Crystal, System, Method, Remark, Result
bare Ru(0001) slab, "surface Ru atom (bonded to 9 Ru, and to Br of the adsorbate; level with the adsorbate-free surface's top heavy atom; one of 3 alike) beside adsorbed atomic Br, coverage 0.99 per nm²", r2SCAN+rVV10, -, smallest bond length d(Ru–Ru) 2.58 Å; upper end of the Ru–Ru bond-length range 2.73 Å; r(Ru_surf–Br_ads) 2.59 Å
an isolated pair of neutral Y and Ba atoms, "lowest electronic state found, spin-unrestricted", scalar-relativistic r2SCAN, -, ⟨S**2⟩ at r = 0.35 Å 0.76; ⟨S**2⟩ at r = 0.4 Å 0.75; ⟨S**2⟩ at r = 0.45 Å 0.75; ⟨S**2⟩ at r = 0.5 Å 8.76; ⟨S**2⟩ at r = 0.6 Å 0.76; ⟨S**2⟩ at r = 0.7 Å 3.76
β-Si3N4 (0001) with surface densities of 6.0 nm⁻² for NH2 and 6.0 nm⁻² for NH, "surface N atom (bonded to H and Si, and to Hf of the adsorbate; accepting an H bond from N; 0.1 Å above the adsorbate-free surface's top heavy atom) beside the adsorbed product of the step N-Hf(NMe2)3* + N2H4 → N-Hf(NMe2)2(NHNH2)* + HNMe2 (earlier: Hf(NMe2)4 binds at N-H and loses NMe2 as HNMe2), coverage 0.67 per nm²", r2SCAN+rVV10, the product may have lower forms, r(N-H) 1.01 Å; r(N-Si) 1.70 Å; r(N_surf–Hf_ads) 2.11 Å; H···A hydrogen-bond length (accepted from N) 2.30 Å
SiO2 on Ge(001), "Ge atom (bonded to 1 H at 1.53 Å, 1 O at 1.78 Å and 2 Ge at 2.44 to 2.45 Å; 0.7 Å into the Ge from the interface) in a stack", HSE06 ΔSCF, atoms' shifts narrowly missed their lab check; one small model of the interface, germanium 2p binding energy minus its average over the interior of the Ge layer 0.54 eV